Calculated properties

Calculations on interstitial oxygen in amorphous indium gallium zinc oxide (In:Ga:Zn = 3:1:2) (average over sites) with HISS (remark: a learned potential made the glass; not checked against measurements; it may sooner change its charge at most sites; a lower hop is often missed) yield a lowest single-hop barrier (charge 0, the O-O bond passes to another pair of O) of 1.72 eV.
Calculations on H interstitial defect in a-In-Ga-Sn-Zn-O (In:Ga:Sn:Zn = 2:1:1:2 at.) (average over sites) with DD-PBE0 (remark: a learned potential made the glass; not checked against measurements; in r2SCAN it would probably ionise first at some sites) yield a lowest elementary-step migration energy of metal-bound H to another metal, charge -1 of 0.98 eV.